formula & space group & system & theory & density of states N(E) averaged over approximately EF ± 0.2 eV [states/eV per atom] & strain-induced change in total energy [meV atom⁻¹] & σ (uniaxial, tension positive) [GPa] \\
\hline
Nb2WMo2 & I4/mmm, no. 139 & -4.5% strain along [100], no Poisson relaxation & DFT-PBE & 0.512 & 48.69 & -21.55 \\